{"compound": "Sn₇Cu₅(101) surface", "space_group": "I4mm", "method": "DFT (r2SCAN)", "surface energy [J/m2]": 0.46}